1. ordered PbS0.25Se0.75 [No. 123]: r2SCAN+rVV10 mass density 8.026 g/cm³, average nearest-neighbour interatomic distance 3.025 angstrom, a 4.311 angstrom, lattice parameter c 12.22 angstrom, minimum distance from Pb to any other atom 2.994 angstrom
2. lithium zinc antimonide [No. 129], +1.5% isotropic strain within the (100) plane: LDA (remark: doubtful) density of states within about 0.2 eV of the Fermi energy 0.085 states/eV per atom